S8Sn3Ta in P2/m, monoclinic, point defect Se_S (site 1 of 4), substitution level 1/16 | PET-OMat-S (machine-learned potential) (remark: doubtful: it includes the strain energy of another functional's geometry) | substitution energy E_sub 0.09 eV
copper metagermanate in P2_1/c, monoclinic | r2SCAN (remark: doubtful: two programs disagree under PBEsol) | net magnetization 0.20 μ_B/atom
MoSi2Zr2 in P4/mbm, tetragonal | PBEsol | electronic density of states near the Fermi level (within about 0.4 eV) 0.408 states/eV per atom
Al4BaCaO8 in Pm, monoclinic | HSE06 | E_form -3.10 eV/atom
Y4CoPd in C2/c, (010) surface, 13.1 Å film | PBEsol | surface energy per unit area 0.90 J m⁻²
PdAu14In in Amm2, neutral H interstitial, 32-atom cell | PBEsol | electronic density of states near the Fermi level (within about 0.4 eV) 0.290 states/eV per atom
C5Mo2Si2Ti in R3m, rhombohedral, point defect Ta_Ti, substitution level 1/4 | HSE06 (remark: doubtful: it includes the strain energy of another functional's geometry) | substitution energy E_sub 0.41 eV
HNSr in Cmcm, orthorhombic, (010) surface plane, 12.6 Å thick film | LDA | EA 1.88 eV
Ge5SnTe6 in Pm, monoclinic, point defect Te_i^0, 24-atom host supercell, chemical potentials taken from the elemental phases | r²SCAN+SOC (remark: doubtful: it includes the strain energy of another functional's geometry) | formation enthalpy 2.32 eV
MoP2V in P-3m1, trigonal, (10-10) surface plane, 8.1 Å thick film | AM05 (remark: doubtful: it includes the strain energy of another functional's geometry) | surface energy per unit area 2.00 J m⁻²
MnVSn2Se8 in P-1 | r2SCAN (remark: not the ground state) | net magnetization 0.35 μ_B/atom
CaSb in P6_3/mmc, hexagonal, (10-10) surface plane, 12.3 Å thick film | LDA (remark: doubtful: the cells may differ in a second way, such as a distortion that only some of them made, so their differences needn't come from the stated change) | workfunction 3.24 eV
Al4NbTi in Pm, monoclinic | r2SCAN | crystal density 4.349 g/cm³ | average nearest-neighbor distance 2.712 Å | Ti–neighbour distance averaged over the 12 closest atoms 2.825 Å | Nb–neighbour distance averaged over the 12 closest atoms 2.842 Å
Y6Bi3TeSe2 in C2/m, (010) surface, 6.4 Å film | r²SCAN+SOC | workfunction 3.22 eV
AsGaInP in P2, monoclinic, point defect Vac_P^0 (site 1 of 2), 24-atom host supercell, chemical potentials taken from the elemental phases | PBEsol | formation enthalpy 2.36 eV
AlCu2Se4Zn in I-42m, tetragonal, point defect Pb_Al, substitution level 1/4 | r2SCAN | electronic density of states near the Fermi level (within about 0.4 eV) 0.460 states/eV per atom
Co3Cr in Pm-3m, cubic, (111) surface plane, 6.0 Å thick film | PBEsol (remark: doubtful) | electronic density of states near the Fermi level (within about 0.2 eV) 1.248 states/eV per atom | spin polarization ratio near the Fermi energy -61.60 % | maximum site-projected spin moment 2.094 μB
Ge2Se2SnTe in Cmc2_1, orthorhombic | r2SCAN | reciprocal of the direction-averaged inverse hole effective mass 0.131 m₀
GaHf2Mn3 in R-3m, rhombohedral, point defect Zr_Hf, substitution level 1/8 | LDA | electronic density of states near the Fermi level (within about 0.4 eV) 1.192 states/eV per atom
As2La4SbTe in P2/m, monoclinic, point defect Vac_La^0 (next to 3 As, 1 Sb and 2 Te), 32-atom supercell | r2SCAN | avg. 1NN radial relaxation around the defect (+ outward, − inward) 0.071 Å | maximum atomic displacement in the host lattice 0.173 Å
Cu2LiSi in Fm-3m, cubic, (110) surface plane, 8.0 Å thick film | PBEsol | theoretical band gap 0.00 eV
MoIr3 in P63/mmc | PBEsol | electronic density of states near the Fermi level (within about 0.4 eV) 0.616 states/eV per atom
strontium polonide in Fm-3m, cubic, (110) surface plane, 11.9 Å thick film | HSEsol | theoretical band gap 1.55 eV
AuInSn in F-43m, cubic, point defect He_i^0, 24-atom host supercell, chemical potentials taken from the elemental phases | TM (remark: doubtful: it includes the strain energy of another functional's geometry) | formation enthalpy 0.30 eV
majindeite (Mg2Mo3O8), point defect Te_Mo, substitution level 1/6 | PBEsol (remark: doubtful: a label or description may not fit the structure that was computed) | electronic density of states near the Fermi level (within about 0.4 eV) 0.174 states/eV per atom
CoNiSi4 in Pmmn, orthorhombic | PBEsol | atomic volume 12.6 Å3/atom
RbKN4 in C2/m, (010) surface, 8.9 Å film | SOGGA | electronic density of states near the Fermi level (within about 0.2 eV) 0.740 states/eV per atom
RbAgC2 in P4/mmm, (110) surface, 15.8 Å film | r²SCAN+rVV10 | EA 2.43 eV
IK2LaO6 in Fm-3m, cubic | LDA (remark: doubtful: it includes the strain energy of another functional's geometry) | E_form -1.76 eV/atom
OSn2Ti6 in Fm-3m, cubic, point defect Ti_i^0, 36-atom supercell | r²SCAN+D3(BJ)-ATM | electronic density of states near the Fermi level (within about 0.4 eV) 0.941 states/eV per atom
SnSrZn in P6_3/mmc, hexagonal, point defect Mg_Zn, substitution level 1/8 | r²SCAN+D3(BJ)-ATM | electronic density of states near the Fermi level (within about 0.4 eV) 0.229 states/eV per atom
triclinic La2O9W2, point defect Bi_W (5-fold site), substitution level 1/4 | PBEsol (remark: doubtful: two programs disagree under PBEsol) | substitution energy E_sub 7.70 eV